{"formula": "InPd2Pr2", "sg": "P4/mbm, #127", "case": "neutral vacant Pd site, Pd-rich limit", "xc": "r2SCAN", "ΔEf without atomic relaxation [eV]": 1.52, "net magnetic moment change without the 4f contribution [μ_B]": 0.0}
{"formula": "RuMgLa4", "sg": "F-43m, #216", "case": "neutral vacant Ru site, Ru-rich limit", "xc": "r2SCAN", "ΔEf without atomic relaxation [eV]": 1.71, "change in net magnetisation [μ_B]": 0.0}
{"formula": "PrCd2", "sg": "P6/mmm", "case": "neutral Cd vacancy, Cd-rich", "xc": "r2SCAN", "ΔEf without atomic relaxation [eV]": 1.54}
{"formula": "InSbS", "sg": "C2/m, #12", "case": "neutral vacant S site, S-rich limit", "xc": "r2SCAN+rVV10", "ΔEf without atomic relaxation [eV]": 3.03, "change in net magnetisation [μ_B]": 0.0}